Sc2FeSiGe (C2/m) | HSE06 | density of states within about 0.4 eV of the Fermi level 0.365 states/eV per atom
AlPd3Pt4 (C2/m, No. 12), point defect Cd_Al, 1 of 4 replaced | HSE06 | density of states within about 0.4 eV of the Fermi level 0.740 states/eV per atom
La2Pd4GeAs3 (P-4m2), neutral Pd vacancy (site 3 of 3), 30-atom cell | HSE06 | density of states within about 0.4 eV of the Fermi level 0.360 states/eV per atom
N4NbTiW2 (Pmm2, No. 25), neutral point defect V_W (site 2 of 2), simulation box of 32 atoms | PBEsol | density of states within about 0.4 eV of the Fermi level 0.261 states/eV per atom
InRu3Sc4 (P4/mmm, No. 123), point defect Mg_Sc, 1 of 16 replaced | PBEsol | density of states within about 0.4 eV of the Fermi level 0.526 states/eV per atom
SnGe7 (C2/m), neutral Ge vacancy (site 2 of 5), 32-atom cell | OFR2 | density of states within about 0.4 eV of the Fermi level 0.181 states/eV per atom
AlO4W (Cmmm, No. 65), point defect Si_O (next to 1 Al and 2 W), doped with 25% silicon | PBEsol | density of states within about 0.4 eV of the Fermi level 0.332 states/eV per atom
Ni4AlGe (Pmc21), In substituting for Al, 1 in 4 | HSE06 | density of states within about 0.4 eV of the Fermi level 0.292 states/eV per atom
ordered Ta0.5Nb0.5Rh3 (P4/mmm, No. 123) | rSCAN | density of states within about 0.4 eV of the Fermi level 0.587 states/eV per atom
Al6Au2Ba2Si3 (I4mm, No. 107), point defect Fe_Al (next to 1 Al and 4 Au), 1 of 12 replaced | HSE06 | density of states within about 0.4 eV of the Fermi level 0.270 states/eV per atom | spin polarisation near the Fermi level 1.35 % | net spin moment of the cell 3.533 μB | largest spin moment on one atom 3.598 μB
C4N4TaZr7 (Pm, No. 6), neutral point defect V_C (site 3 of 4), simulation box of 32 atoms | TM | density of states within about 0.4 eV of the Fermi level 0.309 states/eV per atom
B11 AgTi (P4/nmm, No. 129), point defect Au_Ti, 1 of 16 replaced | PBEsol | density of states within about 0.4 eV of the Fermi level 0.684 states/eV per atom
Be17Hf2 (R-3m, No. 166) | EV93 | density of states within about 0.4 eV of the Fermi level 0.156 states/eV per atom
TaW3S5Te3 (Pm) | optB88-vdW | density of states within about 0.4 eV of the Fermi level 0.381 states/eV per atom
Ge3Hf4Mo (C2/c, No. 15) | HSE06 | density of states within about 0.4 eV of the Fermi level 0.357 states/eV per atom
NbS4Se4Sn2Ta (P-1, No. 2) | HSE06+D3(BJ) | density of states within about 0.4 eV of the Fermi level 0.275 states/eV per atom